DFT results

crystal & system & method & remark & average energy of the next-to-lowest majority-spin W d band within the conduction band, from the valence band edge [eV] & lower edge of the second-lowest majority-spin W d resonance in the conduction band relative to the valence band maximum [eV] & top of the second-lowest majority-spin W d level in the conduction band above the valence band edge [eV] & filling of the second-lowest majority-spin W d level in the conduction band [%] & W-projected weight of the second-lowest majority-spin W d level within the conduction band [%] \\
\hline
MgZnO$_{2}$ (Pmc21) with 12.5% of the Zn sites occupied by W (2.6×10²¹ cm⁻³) & ordered alloy, periodic neutral dopants, undoped r2SCAN lattice, site symmetry m, no SOC & LAK on r2SCAN geometries & not checked against measurements; the host is distorted throughout the cell; another form is close in energy, and other methods may prefer it; the valence band edge is ill-defined & 6.88 & 5.04 & 8.68 & 0.0 & 36 \\